DFT results

Compound & Space group & Functional & Cell volume per atom [Å3/atom] \\
\hline
Hf3Fe2Ir & #123 & r2SCAN & 16 \\
SrIrAl4 & Cmcm & r2SCAN & 20 \\
ZrPd9Bi2 & #123 & r2SCAN & 17 \\
NaNiRuF6 & #12 & r²SCAN+U & 16 \\